Relaxed structures from a DFT study of SiCl4 adsorbed on Si-terminated tetragonal MoSi2(112) precovered with 8.1 CO per nm²

They can include metastable forms and reference structures, such as a clean host or a free molecule. Learned potentials proposed many of the starting structures, and made any amorphous part.

A slab (C10Cl4Mo24O10Si61), relaxed in rev-vdW-DF2 with the first 48 atoms held:
109
Lattice="12.8556 0 0 -3.222 9.6417 0 0 0 27.5" pbc="T T F"
Si 3.178 3.18 6
Si 9.606 3.18 6
Si -0.039 6.394 6
Si 6.389 6.394 6
Si 3.172 9.608 6
Si 9.6 9.608 6
Si 5.609 2.397 6.673
Si 12.036 2.397 6.673
Si 2.392 5.611 6.673
Si 8.82 5.611 6.673
Si -0.825 8.825 6.673
Si 5.603 8.825 6.673
Mo 1.581 1.583 7.321
Mo 8.009 1.583 7.321
Mo 4.793 4.797 7.321
Mo 11.22 4.797 7.321
Mo 1.576 8.011 7.321
Mo 8.004 8.011 7.321
Si 3.982 0.769 7.968
Si 10.41 0.769 7.968
Si 0.765 3.983 7.968
Si 7.193 3.983 7.968
Si 3.977 7.197 7.968
Si 10.404 7.197 7.968
Si 3.196 3.199 8.641
Si 9.624 3.199 8.641
Si -0.02 6.413 8.641
Si 6.407 6.413 8.641
Si 3.191 9.627 8.641
Si 9.619 9.627 8.641
Mo 5.597 2.385 9.289
Mo 12.024 2.385 9.289
Mo 2.38 5.599 9.289
Mo 8.808 5.599 9.289
Mo -0.836 8.813 9.289
Mo 5.591 8.813 9.289
Si 1.57 1.571 9.937
Si 7.997 1.571 9.937
Si 4.781 4.785 9.937
Si 11.209 4.785 9.937
Si 1.564 7.999 9.937
Si 7.992 7.999 9.937
Si 4 0.787 10.609
Si 10.428 0.787 10.609
Si 0.784 4.001 10.609
Si 7.212 4.001 10.609
Si 3.995 7.215 10.609
Si 10.423 7.215 10.609
Mo 3.221 3.203 11.341
Mo 9.615 3.156 11.291
Mo -0.039 6.43 11.288
Mo 6.407 6.435 11.331
Mo 3.163 9.594 11.311
Mo 9.63 9.632 11.318
Si 5.585 2.411 11.849
Si 8.876 5.528 11.855
Si -0.797 8.757 11.855
Si 5.565 8.826 11.872
Si 11.98 2.4 12.008
Si 2.401 5.623 11.965
Si 1.524 1.778 12.509
Si 8.011 1.605 12.596
Si 8.079 8.159 12.566
Si 11.234 4.806 12.674
Si 4.82 4.883 12.71
Si 1.527 8.041 12.67
Mo 7.203 3.941 13.127
Mo 0.751 4.091 13.078
Mo 10.415 7.165 13.242
Mo 3.96 0.792 13.294
Mo 10.331 0.842 13.282
Mo 3.986 7.271 13.458
Si 6.423 0.003 13.792
Si 9.58 3.392 13.902
Si 7.754 6.233 13.937
Si -0.123 6.39 13.893
Si -1.942 9.492 13.861
Si 3.362 3.114 14.009
Si 6.23 8.387 14.259
Si 5.925 2.246 14.399
C 5.132 3.985 14.467
Si 2.075 5.812 14.479
Si 12.277 0.932 14.871
C 9.461 1.163 15.05
C 2.047 4.019 14.987
C 3.686 0.243 15.209
Si -0.109 3.185 15.171
Si 5.585 6.204 15.227
C 10.165 7.15 15.243
C 3.453 7.773 15.328
C 10.901 3.794 15.59
O 5.138 4.668 15.716
O 8.979 1.276 16.115
O 1.29 3.511 16.097
C 6.296 7.705 16.172
C 6.132 2.069 16.279
O 0.337 9.58 16.325
O 10.046 7.239 16.396
O 3.162 8.063 16.426
O 10.413 4.295 16.55
C 12.283 0.493 16.686
O 6.814 8.099 17.174
O 6.313 1.961 17.4
Cl 0.299 6.373 17.568
O 12.43 0.357 17.815
Cl 3.185 4.887 18.354
Si 1.264 5.209 18.946
Cl 0.269 3.448 19.18
Cl 1.275 6.204 20.721

A slab (C10Cl4Mo24O10Si61), relaxed in rev-vdW-DF2 with the first 48 atoms held:
109
Lattice="12.8556 0 0 -3.222 9.6417 0 0 0 27.5" pbc="T T F"
Si 3.178 3.18 6
Si 9.606 3.18 6
Si -0.039 6.394 6
Si 6.389 6.394 6
Si 3.172 9.608 6
Si 9.6 9.608 6
Si 5.609 2.397 6.673
Si 12.036 2.397 6.673
Si 2.392 5.611 6.673
Si 8.82 5.611 6.673
Si -0.825 8.825 6.673
Si 5.603 8.825 6.673
Mo 1.581 1.583 7.321
Mo 8.009 1.583 7.321
Mo 4.793 4.797 7.321
Mo 11.22 4.797 7.321
Mo 1.576 8.011 7.321
Mo 8.004 8.011 7.321
Si 3.982 0.769 7.968
Si 10.41 0.769 7.968
Si 0.765 3.983 7.968
Si 7.193 3.983 7.968
Si 3.977 7.197 7.968
Si 10.404 7.197 7.968
Si 3.196 3.199 8.641
Si 9.624 3.199 8.641
Si -0.02 6.413 8.641
Si 6.407 6.413 8.641
Si 3.191 9.627 8.641
Si 9.619 9.627 8.641
Mo 5.597 2.385 9.289
Mo 12.024 2.385 9.289
Mo 2.38 5.599 9.289
Mo 8.808 5.599 9.289
Mo -0.836 8.813 9.289
Mo 5.591 8.813 9.289
Si 1.57 1.571 9.937
Si 7.997 1.571 9.937
Si 4.781 4.785 9.937
Si 11.209 4.785 9.937
Si 1.564 7.999 9.937
Si 7.992 7.999 9.937
Si 4 0.787 10.609
Si 10.428 0.787 10.609
Si 0.784 4.001 10.609
Si 7.212 4.001 10.609
Si 3.995 7.215 10.609
Si 10.423 7.215 10.609
Mo 3.226 3.215 11.322
Mo 9.583 3.161 11.338
Mo -0.034 6.399 11.311
Mo 6.425 6.421 11.301
Mo 3.163 9.614 11.347
Mo 9.619 9.629 11.287
Si 8.907 5.546 11.803
Si -0.784 8.748 11.843
Si 5.564 2.394 11.926
Si 2.392 5.636 11.934
Si 5.562 8.82 11.93
Si 11.978 2.35 12.046
Si 1.511 1.708 12.508
Si 4.848 4.866 12.451
Si 8.07 8.221 12.526
Si 7.986 1.595 12.649
Si -1.595 4.827 12.691
Si 1.533 8.028 12.717
Mo 0.814 4.036 13.108
Mo 3.932 0.793 13.246
Mo 10.426 7.154 13.242
Mo 10.313 0.781 13.366
Mo 7.166 3.966 13.384
Mo 3.981 7.229 13.394
Si 6.405 0.038 13.873
Si 3.053 3.127 13.885
Si 9.651 3.269 13.858
Si 7.974 6.296 13.858
Si -0.054 6.429 13.926
Si -1.962 9.487 13.862
Si 6.264 7.985 14.384
Si 2.146 5.668 14.543
Si 5.634 2.218 14.558
Si 5.274 5.388 14.76
Si 12.224 0.721 15.035
Si -0.323 3.005 14.954
C 3.688 0.074 15.119
C 9.363 0.926 15.118
C 10.205 7.192 15.245
C 7.59 3.821 15.348
C 3.571 7.7 15.302
C 4.101 3.942 15.412
C 10.834 3.776 15.491
O 4.885 2.877 15.964
C 2.925 4.576 16.109
C 6.193 6.833 16.058
O 8.849 1.007 16.164
O 0.38 9.288 16.194
O 10.457 4.393 16.438
O 10.079 7.301 16.394
O 3.39 7.879 16.443
O 7.762 3.796 16.494
C 12 0.484 16.849
O 2.446 4.384 17.196
O 6.525 6.805 17.191
O 12.009 0.278 17.981
Cl 6.324 1.005 18.247
Cl 3.119 1.609 18.924
Cl 5.359 4.098 19.056
Si 5.038 2.116 19.381
Cl 5.382 1.7 21.344

A slab (C10Cl4Mo24O10Si61), relaxed in rev-vdW-DF2 with the first 48 atoms held:
109
Lattice="12.8556 0 0 -3.222 9.6417 0 0 0 27.5" pbc="T T F"
Si 3.178 3.18 6
Si 9.606 3.18 6
Si -0.039 6.394 6
Si 6.389 6.394 6
Si 3.172 9.608 6
Si 9.6 9.608 6
Si 5.609 2.397 6.673
Si 12.036 2.397 6.673
Si 2.392 5.611 6.673
Si 8.82 5.611 6.673
Si -0.825 8.825 6.673
Si 5.603 8.825 6.673
Mo 1.581 1.583 7.321
Mo 8.009 1.583 7.321
Mo 4.793 4.797 7.321
Mo 11.22 4.797 7.321
Mo 1.576 8.011 7.321
Mo 8.004 8.011 7.321
Si 3.982 0.769 7.968
Si 10.41 0.769 7.968
Si 0.765 3.983 7.968
Si 7.193 3.983 7.968
Si 3.977 7.197 7.968
Si 10.404 7.197 7.968
Si 3.196 3.199 8.641
Si 9.624 3.199 8.641
Si -0.02 6.413 8.641
Si 6.407 6.413 8.641
Si 3.191 9.627 8.641
Si 9.619 9.627 8.641
Mo 5.597 2.385 9.289
Mo 12.024 2.385 9.289
Mo 2.38 5.599 9.289
Mo 8.808 5.599 9.289
Mo -0.836 8.813 9.289
Mo 5.591 8.813 9.289
Si 1.57 1.571 9.937
Si 7.997 1.571 9.937
Si 4.781 4.785 9.937
Si 11.209 4.785 9.937
Si 1.564 7.999 9.937
Si 7.992 7.999 9.937
Si 4 0.787 10.609
Si 10.428 0.787 10.609
Si 0.784 4.001 10.609
Si 7.212 4.001 10.609
Si 3.995 7.215 10.609
Si 10.423 7.215 10.609
Mo 3.217 3.191 11.294
Mo 9.589 3.169 11.339
Mo -0.028 6.399 11.281
Mo 6.397 6.432 11.32
Mo -3.215 9.639 11.309
Mo 3.146 9.597 11.313
Si 2.402 5.614 11.845
Si -0.755 8.746 11.82
Si 5.523 8.908 11.84
Si 5.591 2.374 11.931
Si 8.807 5.575 11.91
Si 11.994 2.362 12.031
Si 1.538 1.744 12.5
Si 8.235 8.067 12.516
Si -1.613 4.824 12.64
Si 4.83 4.819 12.613
Si 7.966 1.574 12.735
Si 1.574 8.014 12.681
Mo 0.815 4.051 13.14
Mo 3.948 0.751 13.283
Mo 10.364 0.751 13.3
Mo -2.373 7.161 13.261
Mo 7.222 4.021 13.379
Mo 3.966 7.2 13.404
Si 3.064 3.199 13.843
Si 9.674 3.199 13.836
Si 6.368 7.816 13.832
Si 6.404 0.133 13.873
Si -0.072 6.378 13.856
Si -1.812 9.5 13.867
Si 2.148 5.79 14.438
Si 8.267 6.197 14.39
Si 5.24 2.716 14.63
Si 12.298 0.655 14.918
Si -0.385 2.955 14.932
Si 5.708 5.564 14.896
C 9.483 0.704 15.099
C 0.669 9.459 15.055
C 7.645 3.47 15.26
C -2.333 7.282 15.273
C 3.833 7.841 15.313
C 10.78 3.766 15.408
C 4.851 4.133 15.989
C 7.216 6.38 16.058
O 0.659 8.878 16.067
O 9.024 0.659 16.167
O 10.411 4.473 16.307
C 1.712 5.83 16.254
O 7.812 3.234 16.39
O -2.274 7.422 16.428
O 3.796 8.061 16.459
C 12.117 0.357 16.735
O 4.334 4.204 17.066
O 7.266 6.894 17.132
Cl 2.199 1.927 17.184
O 1.438 5.798 17.368
O 12.073 0.132 17.86
Cl 5.376 1.283 18.101
Si 3.449 1.404 18.742
Cl -0.387 9.232 19.424
Cl 3.278 2.805 20.198

A slab (C10Mo24O10Si60), relaxed in rev-vdW-DF2 with the first 48 atoms held:
104
Lattice="12.8556 0 0 -3.222 9.6417 0 0 0 27.5" pbc="T T F"
Si 3.178 3.18 6
Si 9.606 3.18 6
Si -0.039 6.394 6
Si 6.389 6.394 6
Si 3.172 9.608 6
Si 9.6 9.608 6
Si 5.609 2.397 6.673
Si 12.036 2.397 6.673
Si 2.392 5.611 6.673
Si 8.82 5.611 6.673
Si -0.825 8.825 6.673
Si 5.603 8.825 6.673
Mo 1.581 1.583 7.321
Mo 8.009 1.583 7.321
Mo 4.793 4.797 7.321
Mo 11.22 4.797 7.321
Mo 1.576 8.011 7.321
Mo 8.004 8.011 7.321
Si 3.982 0.769 7.968
Si 10.41 0.769 7.968
Si 0.765 3.983 7.968
Si 7.193 3.983 7.968
Si 3.977 7.197 7.968
Si 10.404 7.197 7.968
Si 3.196 3.199 8.641
Si 9.624 3.199 8.641
Si -0.02 6.413 8.641
Si 6.407 6.413 8.641
Si 3.191 9.627 8.641
Si 9.619 9.627 8.641
Mo 5.597 2.385 9.289
Mo 12.024 2.385 9.289
Mo 2.38 5.599 9.289
Mo 8.808 5.599 9.289
Mo -0.836 8.813 9.289
Mo 5.591 8.813 9.289
Si 1.57 1.571 9.937
Si 7.997 1.571 9.937
Si 4.781 4.785 9.937
Si 11.209 4.785 9.937
Si 1.564 7.999 9.937
Si 7.992 7.999 9.937
Si 4 0.787 10.609
Si 10.428 0.787 10.609
Si 0.784 4.001 10.609
Si 7.212 4.001 10.609
Si 3.995 7.215 10.609
Si 10.423 7.215 10.609
Mo 3.221 3.202 11.34
Mo 9.614 3.156 11.291
Mo -0.038 6.431 11.291
Mo 6.407 6.435 11.332
Mo 3.163 9.594 11.311
Mo 9.63 9.632 11.317
Si 5.585 2.411 11.85
Si 8.875 5.527 11.854
Si -0.797 8.756 11.855
Si 5.565 8.827 11.87
Si 11.981 2.4 12.009
Si 2.403 5.622 11.965
Si 1.525 1.778 12.506
Si 8.011 1.606 12.598
Si 8.081 8.16 12.566
Si 11.235 4.805 12.671
Si 4.817 4.879 12.712
Si 1.53 8.041 12.663
Mo 7.201 3.94 13.129
Mo 0.753 4.09 13.076
Mo 10.415 7.166 13.243
Mo 3.96 0.789 13.294
Mo 10.332 0.842 13.282
Mo 3.988 7.27 13.456
Si 6.428 0.004 13.792
Si 9.579 3.39 13.902
Si 7.765 6.232 13.938
Si -0.127 6.38 13.9
Si -1.941 9.495 13.859
Si 3.351 3.108 14.018
Si 6.232 8.385 14.253
Si 5.919 2.248 14.4
C 5.122 3.985 14.472
Si 2.075 5.814 14.48
Si 12.279 0.936 14.87
C 2.041 4.025 14.997
C 9.468 1.161 15.052
C 3.704 0.2 15.199
Si -0.106 3.19 15.171
Si 5.596 6.197 15.22
C 10.193 7.164 15.249
C 3.461 7.753 15.33
C 10.903 3.801 15.578
O 5.127 4.672 15.72
O 8.989 1.272 16.119
O 1.272 3.539 16.112
C 6.313 7.699 16.162
C 6.14 2.063 16.278
O 0.365 9.506 16.307
O 10.09 7.26 16.403
O 3.174 8.035 16.432
O 10.424 4.316 16.536
C 12.283 0.512 16.689
O 6.846 8.088 17.158
O 6.328 1.95 17.397
O 12.429 0.394 17.82
